DFT results

At the r2SCAN+rVV10 level, Ca3HgO4 (space group C2/m) (temperature: 300) shows a four-phonon scattering fraction for heat-carrying modes at 300 K from the Boltzmann transport equation with r2SCAN of 6 % and a cutoff MFP giving half of the total lattice thermal conductivity at 300 K by the BTE with the r2SCAN meta-GGA of 27.2 nm.
According to DFT (r2SCAN), LiSr2Pt2 (space group Immm) has a magnetic moment per atom of 0.0 Bohr magnetons per atom.
At the linear response in PBEsol level, IrPdBe2 (space group Fm-3m) shows a λep of 0.15.
At the DFT (r2SCAN) level, CuDy2P2 (space group P63/mmc) (remark: 4f moments left out) shows a magnetic moment per atom of 0.0 Bohr magnetons per atom.
At the DFT (r2SCAN) level, AlCu2LiP2 (space group P-4m2) shows a ρ of 4.27 g cm⁻³, an energy relative to the most stable decomposition products of 113 meV atom⁻¹ and a cohesive energy per atom of 3.68 eV atom⁻¹.
At the a learned potential, harmonic, on a structure that the potential relaxed and DFT didn't level, RbNaSiO3 (space group Cc) shows a frequency of the softest zone-centre optic mode with a machine-learning interatomic potential (negative when imaginary) of 52 cm-1, a highest Γ-point phonon frequency without LO-TO splitting (machine-learning potential) of 1051 cm-1, a lowest cell-doubling zone-boundary phonon frequency (MLIP, imaginary modes shown as negative) of -33 cm-1, a largest imaginary phonon frequency from a machine-learning potential (given as negative, 0 if none) of -33 cm-1 and a highest phonon wavenumber calculated with a machine-learning force field of 1117 cm-1.
According to PBEsol with the coupling to phonons, Rh2S (space group Fm-3m) has an electronic specific heat coefficient γ of 12.11 mJ/(mol K²).
According to PBEsol with independent particles and HSE06's gap, Cs2U2O7 (space group C2/m) (gap: HSE06, wavelength: 589, thickness: 500) has an ε∞ (IPA) of 3.79.
According to r2SCAN+rVV10, B2CsNbO6 (space group Pmn21) has a calculated E_gap of 3.7 eV.
According to r2SCAN+rVV10, FI2KO5 (space group Cm) has a dh of 37.0 pC/N, a largest shear component of the piezoelectric tensor dij of 91.1 pC/N and a maximum thickness-shear electromechanical coupling coefficient k² of 39.9 %.
At the DFT (r2SCAN) level, Be2H2Ni5 (space group I4/mmm) shows a magnetic moment per atom of 0.0 Bohr magnetons per atom.
At the DFT (r2SCAN) level, LiMnS2 (space group P21/c) shows a calculated E_gap of 0.7 eV.
According to r2SCAN with independent particles and HSE06's gap, Ge2SeTe (space group Cm) (gap: HSE06, wavelength: 589, thickness: 100) has an ε∞ (IPA) of 26.55.
According to r2SCAN+rVV10, Au3CsTe2 (space group P-3m1) has an effective hole mass mh* along the direction of largest mass of 1.36 m_e, an energy separation between the highest and second-highest valence bands at the VBM k-point of 0.00 eV, a closest approach in energy of the next band to the lowest conduction band in the vicinity of the CBM of 0.88 eV and a smallest energy separation to the next band among states near the valence band maximum of 0.00 eV.
According to DFT (r2SCAN), CdNa2Pb (space group F-43m) has a ΔHf of -0.2 eV atom⁻¹.
According to DFT (r2SCAN), As3LaNi3OSr (space group P4/nmm) has a ρ of 6.64 g cm⁻³, an energy relative to the most stable decomposition products of -1 meV atom⁻¹, a cohesive energy per atom of 4.77 eV atom⁻¹ and an electronic DOS g(EF) of 0.51 per eV per atom.